Calculated properties

With r2SCAN molecular dynamics, we obtain for the Al recoil in AlAs (space group F-43m, cubic) (4 As nearest neighbours, 144-atom supercell at 0 K, initial velocity ~3° from [100] and 53° from the vector to one of those neighbours, aimed to miss the As atom 4.3 Å ahead by 1.8 Å) a farthest excursion of the struck atom (after a recoil of 6.91 eV) of 2.56 Å, a farthest excursion of the struck atom (after a recoil of 8.29 eV) of 3.05 Å, a farthest excursion of the struck atom (after a recoil of 9.95 eV) of 3.39 Å, a farthest excursion of the struck atom (after a recoil of 11.9 eV) of 3.66 Å, a farthest excursion of the struck atom (after a recoil of 14.3 eV) of 3.89 Å and a farthest excursion of the struck atom (after a recoil of 17.2 eV) of 4.10 Å.
Calculations on the Sb recoil in GaSb (space group F-43m, cubic) (4 Ga nearest neighbours, 144-atom supercell at 0 K, initial velocity ~3° from [111] and 68° from the vector to one of those neighbours, aimed to miss the Ga atom 4.5 Å ahead by 2.3 Å) with r2SCAN molecular dynamics yield a farthest excursion of the struck atom (after a recoil of 14.3 eV) of 5.84 Å.